Simulation summary

Q: What does HSE12s give for TiVCrMn (P4mm)?
A: The calculated bandgap energy is 0.00 eV.

Task: estimate the r2SCAN meta-GGA result for Co6TaTi (Pmm2, #25) (remark: doubtful).
Answer: calculated bandgap energy 0.00 eV

Task: estimate the DFT (PBEsol) result for the (100) Ni2Pt3Co3 surface (Immm, #71) (5.4 Å film).
Answer: calculated bandgap energy 0.00 eV

Q: What does r²SCAN+D3(BJ) give for an atomically thin sheet of ZrCu2S3 (P21/m, #11) (1 layer)?
A: The calculated bandgap energy is 0.82 eV.

Task: estimate the r²SCAN+D3(BJ) result for ZnCdMg2Se4 (Cm, #8).
Answer: calculated bandgap energy 2.15 eV

Q: What does HSE06 hybrid DFT give for the (11-20) GaHf2N surface (R-3m, #166) (4.8 Å film)?
A: The calculated bandgap energy is 0.00 eV.

Task: estimate the HSE06 hybrid DFT result for ErCsS2 (R-3m, #166).
Answer: calculated bandgap energy 0.45 eV

Q: What does HISS give for the (001) surface of TiNb10 (C2/m) (12.3 Å film)?
A: The calculated bandgap energy is 0.00 eV.

Task: estimate the SOGGA result for Al16Ni2Ta4NbTi (Fmm2, #42).
Answer: calculated bandgap energy 0.00 eV

Task: estimate the PBEsol+DMFT result for the (11-20) CoAs2O6 surface (P-31m, #162) (9.6 Å film) (remark: not the ground state).
Answer: calculated bandgap energy 2.67 eV

Task: estimate the rev-vdW-DF2 result for the (001) AgHf surface (P4/nmm, #129) (6.5 Å film).
Answer: calculated bandgap energy 0.00 eV

Q: What does rev-vdW-DF2 give for TaPd2 (Immm)?
A: The calculated bandgap energy is 0.00 eV.